1. monoclinic tetrafluorogermane in C2/c: HSE06+D3(BJ) theoretical smallest valence-to-conduction band gap at the same k-point 8.386 eV
2. triclinic HgAlBr4 in P-1: GW (G₀W₀@r2SCAN) theoretical smallest valence-to-conduction band gap at the same k-point 4.466 eV
3. Al7Sb5As2 in R3m, -1% biaxial strain in the (0001) plane: TPSSh theoretical smallest valence-to-conduction band gap at the same k-point 1.293 eV
4. tetragonal AgAl3Bi2Se2 in P-4m2, at a pressure of 3 GPa: r2SCAN meta-GGA theoretical smallest valence-to-conduction band gap at the same k-point 0.263 eV